DFT results

interstitial H near the SiO₂/Si₀.₇₅Ge₀.₂₅(110) interface, with the Si₀.₇₅Ge₀.₂₅ strained to Si, 8.5 Å inside the Si₀.₇₅Ge₀.₂₅ from interface no. 2, bonded to 2 Si for the +1 charge state, to 1 Si for the -1 charge state | TASK (remark: one site in one model; a metastable level in HSE06; the same calculation in HSE06 missed its lab check) | +1/0 CTL relative to the Si₀.₇₅Ge₀.₂₅ VBM 0.58 eV | 0/-1 CTL relative to the Si₀.₇₅Ge₀.₂₅ VBM 0.08 eV
Si vacancy near the pseudomorphic Si₀.₇₅Ge₀.₂₅/Si(001) interface, Δz = 4.8 Å into Si from interface 1, site with coordination 4 (all Si) | hybrid DFT (HSE06) (remark: one site in one model; one charge is only metastable; this method missed its lab check) | +2/+1 CTL relative to the Si₀.₇₅Ge₀.₂₅ VBM -0.18 eV | trap level (+2/+1) below E_C of Si₀.₇₅Ge₀.₂₅ 1.09 eV | +2/+1 trap level above the silicon valence band edge 0.08 eV | distance of the (+2/+1) trap level below E_C of Si 1.05 eV | +1/0 CTL relative to the Si₀.₇₅Ge₀.₂₅ VBM -0.10 eV | trap level (+1/0) below E_C of Si₀.₇₅Ge₀.₂₅ 1.01 eV
silicon dangling bond back-bonded to one silicon and two germanium atoms near the interface of HfO₂/SiO₂ on Si₀.₇₅Ge₀.₂₅(001) biaxially strained to match silicon, 0.6 Å into the Si₀.₇₅Ge₀.₂₅ from interface 4, lower (001) face of Si₀.₇₅Ge₀.₂₅ against SiO₂ | hybrid DFT (HSE06) (remark: one site in one model; this method failed its lab check on Si and SiC) | 0/-1 CTL relative to the Si₀.₇₅Ge₀.₂₅ VBM 0.49 eV | trap level (0/-1) below E_C of Si₀.₇₅Ge₀.₂₅ 0.42 eV | ε(0/-1) − E_VBM, a-HfO₂ 3.99 eV | (0/-1) charge transition level below the CBM of amorphous HfO₂ 1.56 eV | ε(0/-1) − E_VBM, a-SiO₂ 4.56 eV | (0/-1) charge transition level below the CBM of amorphous SiO₂ 2.91 eV